DFT results

DFT (PBEsol) predicts that NiPtSi4 [P21212] has a ΔH_f of -0.40 eV/atom. PET-OMat-S (machine-learned potential) predicts that Pd₃C (palladium carbide) [P6₃22] has a ΔH_f of 0.15 eV/atom. MS-B86bl predicts that Mg₃Lu₄Al intermetallic [P4/mmm] has a ΔH_f of -0.13 eV/atom. RPA@r2SCAN gives Na₂AgF₃ (sodium silver fluoride) [P-3m1] a ΔH_f of -2.32 eV/atom. r2SCAN meta-GGA predicts that ZrRhPdAg intermetallic [Pmmm] has a ΔH_f of -0.59 eV/atom. BEEF-vdW gives CaPdF₅ (calcium palladium fluoride) [Immm] (remark: doubtful: it includes the strain energy of another functional's geometry) a ΔH_f of -2.48 eV/atom. DFT (PBEsol) predicts that Hf₂MoCo₆Al₃ intermetallic [P4/mmm] (remark: doubtful) has a ΔH_f of -0.39 eV/atom. DFT (PBEsol) predicts that Sr2SbI [R-3m] has a ΔH_f of -1.42 eV/atom. r2SCAN+D3(BJ) gives diarsenic trioxide [R3m] a ΔH_f of -1.20 eV/atom. Measurements on As2O3 (phase not stated) find a formation enthalpy of -157 kcal/mol (298 K). r2SCAN+rVV10 predicts that trimanganese silicide [Pm-3m] has a ΔH_f of -0.18 eV/atom. When Mn3Si (Fm-3m) is measured, the formation enthalpy is -25.6 kcal/mol (298 K). TPSS gives Ca₂Ir₄CdSi₃ (calcium iridium cadmium silicide) [P-4m2] (remark: doubtful: it includes the strain energy of another functional's geometry) a ΔH_f of -0.63 eV/atom. r2SCAN meta-GGA predicts that PtPdCo₆Si₄ (platinum palladium cobalt silicide) [Pm] has a ΔH_f of -0.37 eV/atom.